Simulation summary

compound	symmetry	system	method	result
lutetium nickel germanide Lu2NiGe3	P6/mmm	compare: mixture	LDA	computed band gap in LDA 0.00 eV
S2O3Cl4	P-1	-	r2SCAN+D4	energy of formation -0.7 eV per atom
CsOsCl6	R-3	-	r2SCAN+rVV10	energy of formation -1.2 eV per atom
Rb2AsTe3	P2	-	r2SCAN+rVV10	net moment 0.0 μB per atom
Zr6CoPd2	I4/mcm	-	r²SCAN	computed band gap 0.0 eV
CaOsSi	P4/nmm	-	r²SCAN	shear modulus 49 GPa; Young's modulus 120 GPa
AsSeI	P3m1	-	r2SCAN+rVV10	energy of formation -0.1 eV per atom
La2Rh2CdH5	P4/mbm	-	r2SCAN+D4	volume 14 Å³ per atom